Calculated properties

1. cluster of 3 Au atoms on a single layer of 1T-SnS2, lowest form found, unreacted with the surface: rev-vdW-DF2 (remark: the same calculation in r2SCAN+rVV10 missed its lab check; a much lower form may have been missed; rests on an intact structure that is metastable against reacting with the surface; the flat form may be barely stable, or a saddle) E_b/n relative to isolated adatoms (positive = attractive) 0.64 eV, energy to remove one atom from the cluster as an isolated adatom 1.35 eV
2. amorphous InZnO_x (In/Zn = 1/5), Zn atom (bonded to 4 O; 3.64 Å from the defect) at an O vacancy holding one H (charge -1; as H on metal; the missing O was bonded to 1 In and 3 Zn; nearest metals Zn at 1.7 Å, Zn at 1.9 Å, In at 2.1 Å, Zn at 2.6 Å and Zn at 2.9 Å): HSE06 on r2SCAN geometries (remark: such values missed their lab check; a learned potential made the glass; it may ionize in a larger cell; metals trap two of the electrons, and in HSE06 such forms are almost never as stable as charge +1) ⁶⁷Zn C_Q 28.0 MHz
3. isolated ZnO(0001) slab of 6 cation planes built from the P6_3mc wurtzite phase, 2×2 cell, with 4 × (F⁻ added on the positive face and H⁺ added on the negative face) per 36 Å² cell: r2SCAN+rVV10 (remark: not checked against measurements; the relaxation didn't fully converge; without spin, though a triplet is lower in r2SCAN+rVV10) average bond length of 3-fold coordinated O at the negative polar surface 1.97 angstrom, mean QTAIM charge of O coordinated by 3 cations at the negative-polarization surface -1.26 e, average M–(μ_3-OH) bond length at the P− surface 2.10 angstrom, average Bader charge of OH coordinated to 3 cations on the negatively polarized surface -0.66 e, mean Bader charge of H2O bound to no cations (at the polarization's negative face) -0.04 e
4. the aqueous equilibrium [Ir(H2O)6]³⁺ + CH2N5⁻ ⇌ [Ir(CH3N5)(OH)(H2O)4]²⁺ + H2O, ligand, in any protonation state: 5-aminotetrazolate: r2SCAN-D4/SMD//B3LYP-D4 with 12 explicit outer waters (remark: the same calculation in ωB97M-V/SMD missed its lab check; the method's mean absolute error on like measurements is 2.9 log units; a structure keeps a stray imaginary mode) base-10 logarithm of the binding constant K at 25 °C 12.2
5. A-type La2O3, substitutional Ni impurity at the La site, net spin 1 μB at charge -2 and 0 μB at charge -3: DD-r2SCAN (remark: it has rearranged away from the named sites; a lower electronic state was found; the carrier changes its orbital on the way; such barriers missed their lab check, and real ones can be far lower) classical thermal barrier for electron capture from the 1D configuration-coordinate model, starting charge state -2 0.11 eV, electron capture barrier from Marcus theory (initial charge state -2) 0.07 eV
6. bilayer of PtSSe (Se-Pt-S from the bottom) on PtS2 in AbC AcB stacking, sites lettered from the bottom, anions in capitals, strained to a common lattice: rev-vdW-DF2 (remark: not checked against measurements) absolute VBM position (referenced to the vacuum above) -6.275 eV, vacuum-aligned CBM (top-side vacuum reference) -5.338 eV
7. SiH3Cl* → SiH3* + Cl* on Br-precovered, Si-terminated tetragonal MoSi2(112) (6.5 Br/nm²), 1.24 nm² cell: rev-vdW-DF2 (remark: this method missed its lab check on clean surfaces' barriers; the layer has a lower arrangement that the search missed; the barrier may be too high, as the path starts above the reactants' lowest state; the surface itself rearranges; the layer rearranges into a higher form than its reference, and a lower one may exist) transition-state energy relative to the gas-phase reactant 1.67 eV, transition-state destabilization relative to the clean surface, both energies referenced to the gas (positive = less stable) 1.67 eV
8. a-InGaZnO (In:Ga:Zn = 5:1:6), Zn atom (bonded to 3 O and 1 H; to 4 O without the defect; 1.89 Å from the defect) at an O vacancy holding one H (charge +1; as H on metal; the missing O was bonded to 4 Zn; nearest metals Zn at 1.9 Å, Zn at 1.9 Å, Zn at 1.9 Å, Zn at 2.2 Å and Ga at 3.4 Å): r²SCAN (remark: such values missed their lab check; a learned potential made the glass) ⁶⁷Zn C_Q 24.7 MHz, asymmetry η_Q of the quadrupole coupling tensor 0.84
9. unmodified RuAl (110) surface, ordered monolayer of the phosphonic acid C8H19O3P (R-PO(OH)2 → RPO3* + H2, R = octyl), 3.19 molecules per nm², 2 per cell: r2SCAN+rVV10 on rev-vdW-DF2 geometries (remark: not checked against measurements; r2SCAN+rVV10's magnetism here may be an artefact; the molecules pull a cation off the surface, and may etch it) ΔE_rxn per molecule (vs uncoated surface + gas, negative if favourable) -3.22 eV
10. amorphous In-Ga-Zn oxide (In:Ga:Zn = 2:1:1), O atom (of those within 4 Å) whose 1s level changes most at an O vacancy holding one H (charge -1; with two electrons trapped on metals): LAK on r2SCAN geometries (remark: such values missed their lab check; a learned potential made the glass; most sites may ionize in a larger cell; some sites aren't minima in HSE06; some sites include a lasting rearrangement of the glass; most sites are probably less stable than at charge +1) size of the quadrupole coupling C_Q of ¹⁷O, mean over the 5 sites where it's bonded to 3 In 4.94 MHz, ¹⁷O C_Q magnitude (mean of the 3 sites with 3 In and 1 Zn neighbors) 1.97 MHz, average absolute quadrupolar coupling constant C_Q of O-17, 5 sites bonded to 1 In, 1 Ga and 1 Zn 4.05 MHz
11. baddeleyite-type HfO2, substitutional Nb impurity at the Hf site next to a substitutional Al impurity at the Hf site, charge -1, spin 1/2, about C1 symmetry, nucleus: O with 1 Al at 2.10 Å, 2 Hf at 2.15 to 2.35 Å and 1 Nb at 2.24 Å, 2.24 Å from the atom with the most spin: PBEsol on HSE06 geometries isotropic hyperfine parameter a for ¹⁷O 0.39 MHz, anisotropic part b of the ¹⁷O hyperfine interaction (A∥ = a_iso + 2b) -3.15 MHz, Voronoi atomic spin population ρ 0.025 electrons
12. fourth transition state in the aqueous cleavage of the Hf-O bond of HfF3-OHf(OH)3 (a cluster model of HfO2) by H2O2 (keeping its O-O bond), 3 further explicit waters, etchant at 1 mol/L, a path on which the metal first binds the new group; at this point: Hf-O breaks: B3LYP-D4/C-PCM distance between the central Hf and the leaving O 2.937 angstrom, imag. freq. (abs. value) 99 1/cm
13. Ta adatom on freestanding pristine h-BN monolayer, biaxially stretched by 2%: HSE06+rVV10 on r2SCAN+rVV10 geometries (remark: not checked against measurements; assumes that the spin changes freely) barrier to cross the sheet from its landing position 3.80 eV
14. adsorbate-free Pt(111), C atom (in C9H15Pt; bonded to H, 2 C and Pt, and to Pt of the surface; one of 2 alike) of the adsorbed product of the step Pt(MeCp)Me3 → C9H15Pt* + H* (Pt(MeCp)Me3 dissociates at a C-H bond of the ring's methyl), coverage 0.94 per nm²: RPBE ΔSCF on r2SCAN+rVV10 geometries (remark: not checked against measurements; the program warned about the relaxation's electronic state; the product may have lower forms) core-level C 1s binding-energy shift (relative to C bonded to H, 2 C and Pt in gaseous Pt(MeCp)Me3, C-C 1.43 Å, C-Pt 2.33 Å, after adding the adsorbate-free surface's work function) 0.09 eV
15. anatase TiO2, substitutional Sc impurity at the Ti site, net spin 0 μB at charge +1 and 1 μB at charge 0: DD-r2SCAN (remark: the same atoms are lower as another defect; the spin is unsure; may be a broken-symmetry spin state) mass-weighted atomic displacement between the relaxed +1 and 0 charge states 2.50 amu^½ Å, peak atomic displacement for the +1/0 charge-state pair 0.20 angstrom
16. Si2CN4 (space group Aea2, #41), substitutional Mo impurity at the C site: DD-RSH-CAM (remark: less sure for a partly filled d or f shell) (+/2+) defect level above the top of the valence band 2.03 eV, (+/2+) defect level below the bottom of the conduction band 5.43 eV, (0/+) defect level above the top of the valence band 3.23 eV, donor ionization energy (0/+) 4.23 eV, acceptor ionization energy (-/0) 4.36 eV, (-/0) defect level below the bottom of the conduction band 3.10 eV
17. gaseous ZrCl3(OSiMe3), name: trichloro(trimethylsiloxo)zirconium: G0W0@ωB97X-D3(BJ)//ωB97X-D3(BJ) (remark: not checked against measurements) BE of occupied level 7 (levels counted from the highest, degeneracies grouped) 13.5 eV, BE of occupied level 8 (levels counted from the highest, degeneracies grouped) 13.7 eV, BE of occupied level 9 (levels counted from the highest, degeneracies grouped) 14.0 eV, BE of occupied level 10 (levels counted from the highest, degeneracies grouped) 14.4 eV, BE of occupied level 11 (levels counted from the highest, degeneracies grouped) 14.8 eV, BE of occupied level 12 (levels counted from the highest, degeneracies grouped) 15.1 eV
18. diamond cubic Si (space group Fd-3m, #227), Na interstitial next to an Au substitutional, net spin 0 μB at charge 0 and 1 μB at charge -1, in a metastable form at charge 0: HISS (remark: the spin is unsure; a lower electronic state was found; such values missed their lab check) spectral width of the emission at T = 0 K (e⁻ capture, initial q = 0) 0.09 eV
19. SnS-type SnSiSeTe monolayer with an upper Si–Te sublayer and a lower Sn–Se sublayer, in a form with the polar displacement along the diagonal, on its own relaxed lattice: r2SCAN+rVV10 (remark: not checked against measurements; the gap closes away from the polar form, so it's sensitive to the k-mesh) relative energy (polar phase set to zero) 29.37 meV per 4-atom cell
20. *N2O → *N2 + *O on PF3*-precovered Rh(111), 3.0 PF3* nm⁻², 1.01 nm² cell: r2SCAN+rVV10//rev-vdW-DF2 (remark: not checked against measurements; the slab's lower magnetic state isn't used) reaction energy E_rxn, non-interacting separate adsorbates -2.82 eV
21. a-InGaZnO (In:Ga:Zn = 3:1:2), O atom (bonded to 3 In and 1 Ga; 2.42 Å from the defect) at interstitial H (charge -1; as H on metal; nearest metals Ga at 1.7 Å, In at 1.9 Å, In at 2.3 Å, Zn at 3.2 Å and Ga at 3.5 Å): r²SCAN (remark: not checked against measurements; a learned potential made the glass; usually not the lowest form at this charge; without the cell's charged background, about 0.2 eV higher per unit of positive charge; with the core hole its sign may differ) initial-state O 1s core-level binding energy shift relative to the O average in the defect-free film -0.15 eV, initial-state ΔBE(O 1s) vs. the same atom without the defect -0.11 eV
22. adsorbate-free Ta(110), reaction O2 → O* + O* (dissociative adsorption), 1.23 nm² cell: r2SCAN+rVV10 (remark: not checked against measurements) overall reaction energy, from the separated reactants to the product -10.84 eV
23. adsorbate-free Mo(110), O atom (bonded to C and Hf) of intact adsorbed Hf(OiPr)4, coverage 0.65 per nm²: r2SCAN on r2SCAN+rVV10 geometries (remark: a charge-transfer final state, so the main line may lie higher) final-state partial charge on O from Bader analysis, including the charge of the core hole -0.72 e, Bader electrons gained by the adsorbate upon core-hole creation (overestimates the charge transfer) 0.69
24. SiH3N(CH3)2* → N(CH3)2* + SiH3* on silicon-terminated tetragonal WSi2(112) with 4.8 preadsorbed CH3/nm², 1.24 nm² cell: rev-vdW-DF2 (remark: the layer rearranges into a higher form than its reference, and a lower one may exist) transition-state N–Si bond length for the bond being broken 2.02 angstrom, absolute value of the transition-state imaginary frequency, frozen slab 38 1/cm, net Bader charge on the adsorbate in the activated complex -0.38 e, ΔZPE‡ (forward) 0.02 eV